First-principles data

Within MACE-MPA-0 (machine-learned potential), CoInPd4 (#6) is found to have an E_form of -0.1 eV atom⁻¹.